Calculated properties

When tetragonal Rh4PdZn5 in P4/mmm is calculated with r2SCAN, the abs. cross section per particle volume (small sphere in water, 400–700 nm) is 20 μm²/μm³ and the abs. cross section per particle volume (small sphere in water, 700–1350 nm) is 7.2 μm²/μm³.
When tetragonal Rh2IrPt in P4/mmm is calculated with r2SCAN, the abs. cross section per particle volume (small sphere in water, 400–700 nm) is 7.1 μm²/μm³ and the abs. cross section per particle volume (small sphere in water, 700–1350 nm) is 1.4 μm²/μm³.
We ran r2SCAN on orthorhombic Sr2Au3Ge in Pmm2 and found that its abs. cross section per particle volume (small sphere in water, 400–700 nm) is 21 μm²/μm³ and its abs. cross section per particle volume (small sphere in water, 700–1350 nm) is 12 μm²/μm³.
When HfFePt2 in P4/mmm is calculated with r2SCAN, the abs. cross section per particle volume (small sphere in water, 400–700 nm) is 9.4 μm²/μm³ and the abs. cross section per particle volume (small sphere in water, 700–1350 nm) is 3.6 μm²/μm³.
When LaAg4Zn in F-43m is calculated with r2SCAN, the abs. cross section per particle volume (small sphere in water, 400–700 nm) is 20 μm²/μm³ and the abs. cross section per particle volume (small sphere in water, 700–1350 nm) is 4.2 μm²/μm³.
When hexagonal Y3Ga4Ge2 in P-62m is calculated with r2SCAN, the abs. cross section per particle volume (small sphere in water, 400–700 nm) is 11 μm²/μm³ and the abs. cross section per particle volume (small sphere in water, 700–1350 nm) is 3.3 μm²/μm³.
When HfZrAl2 in P4/mmm is calculated with r2SCAN, the abs. cross section per particle volume (small sphere in water, 400–700 nm) is 15 μm²/μm³ and the abs. cross section per particle volume (small sphere in water, 700–1350 nm) is 7.1 μm²/μm³.
We ran r2SCAN on tetragonal Co4Ni4Rh in I4/mmm and found that its abs. cross section per particle volume (small sphere in water, 400–700 nm) is 12 μm²/μm³ and its abs. cross section per particle volume (small sphere in water, 700–1350 nm) is 3.6 μm²/μm³.
We ran r2SCAN on monoclinic Y3Ga4Al2 in C2/m and found that its abs. cross section per particle volume (small sphere in water, 400–700 nm) is 13 μm²/μm³ and its abs. cross section per particle volume (small sphere in water, 700–1350 nm) is 7.0 μm²/μm³.
When tetragonal Ca2ScGaO in P4/mmm is calculated with r2SCAN, the abs. cross section per particle volume (small sphere in water, 400–700 nm) is 21 μm²/μm³ and the abs. cross section per particle volume (small sphere in water, 700–1350 nm) is 4.7 μm²/μm³.
When orthorhombic Cs2ScTe3 in Cmcm is calculated with r2SCAN+rVV10, the abs. cross section per particle volume (small sphere in water, 400–700 nm) is 9.0 μm²/μm³ and the abs. cross section per particle volume (small sphere in water, 700–1350 nm) is 12 μm²/μm³.
We ran r2SCAN on tetragonal Mg3Pt2Au in P4/mmm and found that its abs. cross section per particle volume (small sphere in water, 400–700 nm) is 18 μm²/μm³ and its abs. cross section per particle volume (small sphere in water, 700–1350 nm) is 3.1 μm²/μm³.
We ran r2SCAN on tetragonal Mn3Co4Ga in I4/mmm and found that its abs. cross section per particle volume (small sphere in water, 400–700 nm) is 8.5 μm²/μm³ and its abs. cross section per particle volume (small sphere in water, 700–1350 nm) is 7.6 μm²/μm³.
When CrNi2Rh in P4/mmm is calculated with r2SCAN, the abs. cross section per particle volume (small sphere in water, 400–700 nm) is 8.1 μm²/μm³ and the abs. cross section per particle volume (small sphere in water, 700–1350 nm) is 3.6 μm²/μm³.
When trigonal Pd4Cu3Al2 in P-3m1 is calculated with r2SCAN, the abs. cross section per particle volume (small sphere in water, 400–700 nm) is 28 μm²/μm³ and the abs. cross section per particle volume (small sphere in water, 700–1350 nm) is 3.3 μm²/μm³.
When Mg6In5Al in Immm is calculated with r2SCAN, the abs. cross section per particle volume (small sphere in water, 400–700 nm) is 5.3 μm²/μm³ and the abs. cross section per particle volume (small sphere in water, 700–1350 nm) is 3.0 μm²/μm³.
We ran r2SCAN on tetragonal GdScSi in I4/mmm and found that its abs. cross section per particle volume (small sphere in water, 400–700 nm) is 16 μm²/μm³ and its abs. cross section per particle volume (small sphere in water, 700–1350 nm) is 4.6 μm²/μm³.
When orthorhombic Sc2Ni2Ga in Cmmm is calculated with r2SCAN, the abs. cross section per particle volume (small sphere in water, 400–700 nm) is 17 μm²/μm³ and the abs. cross section per particle volume (small sphere in water, 700–1350 nm) is 5.4 μm²/μm³.
When tetragonal Ca2PtAu3Sn4 in P-4m2 is calculated with r2SCAN, the abs. cross section per particle volume (small sphere in water, 400–700 nm) is 22 μm²/μm³ and the abs. cross section per particle volume (small sphere in water, 700–1350 nm) is 6.0 μm²/μm³.
We ran r2SCAN on orthorhombic LaRh6In5 in Cmmm and found that its abs. cross section per particle volume (small sphere in water, 400–700 nm) is 14 μm²/μm³ and its abs. cross section per particle volume (small sphere in water, 700–1350 nm) is 5.3 μm²/μm³.
We ran r2SCAN on tetragonal MgNbRu2 in P4/mmm and found that its abs. cross section per particle volume (small sphere in water, 400–700 nm) is 9.5 μm²/μm³ and its abs. cross section per particle volume (small sphere in water, 700–1350 nm) is 6.0 μm²/μm³.
When orthorhombic Pd2AgAu3 in Fddd is calculated with r2SCAN, the abs. cross section per particle volume (small sphere in water, 400–700 nm) is 21 μm²/μm³ and the abs. cross section per particle volume (small sphere in water, 700–1350 nm) is 5.8 μm²/μm³.
When orthorhombic Sr2PdPtZn in Imm2 is calculated with r2SCAN, the abs. cross section per particle volume (small sphere in water, 400–700 nm) is 25 μm²/μm³ and the abs. cross section per particle volume (small sphere in water, 700–1350 nm) is 9.1 μm²/μm³.
When GdPt2Si2 in P4/nmm is calculated with r2SCAN, the abs. cross section per particle volume (small sphere in water, 400–700 nm) is 21 μm²/μm³ and the abs. cross section per particle volume (small sphere in water, 700–1350 nm) is 7.7 μm²/μm³.